DFT results

compound	symmetry	system	method	remark	result
ZnZr	P4/mmm	-	r²SCAN	-	D_calc 7.086 g cm⁻³; avg. NN distance rNN 2.878 angstrom; lattice parameter a 3.324 angstrom; lattice parameter c 3.322 angstrom; average distance from the Zn site to its 12 nearest neighbors 3.026 angstrom
MoNbV2	P4/mmm	on the lattice of V2NbFe	MACE-MPA-0 (machine-learned potential)	-	frequency of the lowest Γ-point optical mode (negative values denote imaginary frequencies) 141.3 1/cm
HfMgF6	R-3	on the lattice of MgTiF6	r²SCAN	-	frequency of the lowest Γ-point optical mode (negative values denote imaginary frequencies) 120.4 1/cm
AlCdScO4	R3m	-	PET-OMAD-S (machine-learned potential)	without LO-TO splitting	highest phonon wavenumber at q = 0 (without LO–TO splitting) 691 1/cm
HfSnO3	R3m	-4.5% biaxial strain in the (0001) plane, other dimensions held	PBEsol	-	frequency of the lowest Γ-point optical mode (negative values denote imaginary frequencies) 128.1 1/cm; ε∞ (isotropic average) 6.224; mean long-wavelength refractive index 2.495; optical anisotropy Δn (ne − no) -0.074
SnAl2SrO6	R-3	-	r²SCAN	-	ε∞ (isotropic average) 2.942; mean long-wavelength refractive index 1.715; optical anisotropy Δn (ne − no) -0.086
TiMg2O4	C2/m	on the lattice of Mg2HfO4	HSE06	-	calculated E_gap 4.2 eV
NiAs-type ScTe	-	+1% biaxial strain in the (11-20) plane	HSE06	-	frequency of the lowest Γ-point optical mode (negative values denote imaginary frequencies) 118.8 1/cm
Zn2CdMg5O8	P4/mmm	at 5 GPa	HSE06	-	atomic volume 10 A^3/atom
AlNi6Zr	P4/mmm	+3% biaxial strain in the (110) plane	vdW-DF-cx	-	DOS within ~0.2 eV of EF 0.784 states/eV per atom
Hg3Cd3Se2Te4	Cm	+1.2% uniaxial strain along [010]	PET-MAD-S 1.6 (machine-learned potential)	-	frequency of the lowest Γ-point optical mode (negative values denote imaginary frequencies) 21.52 1/cm
PtIr5	Cmmm	+1% biaxial strain in the (001) plane	HSE12s	-	atomic volume 14 A^3/atom
Au3La3SbP2H3	R3	-	PET-OMAD-S (machine-learned potential)	without LO-TO splitting	highest phonon wavenumber at q = 0 (without LO–TO splitting) 1243 1/cm
Zn2Mg2S3Se	Cmm2	-	HSE06	-	atomic volume 22 A^3/atom
CdZnBe2Se4	Pm	-	PET-OMat-S (machine-learned potential)	-	E_form -0.7 eV atom⁻¹
CaAs2O6	P-31m	-	LDA	-	atomic volume 11 A^3/atom